First-principles data

Within one-shot HSE06 on r²SCAN+rVV10 orbitals and geometries, a vacuum-separated HfO2 (011) slab containing 8 cation planes and constructed from the non-centrosymmetric orthorhombic structure (space group Pca2_1) ([001] polar axis, 1×2 in-plane cell, 1 OH⁻ per 74 Å² cell bound to the positive side, each balanced by one H⁺ bound to the negative side) (remark: not checked against measurements; sensitive to the arrangement of H; the k-mesh can miss a band edge) is found to have an electron affinity of the P+ face measured from the bulk EC of 0.91 eV and a bulk-referenced electron affinity (negative polarization face) of 1.42 eV.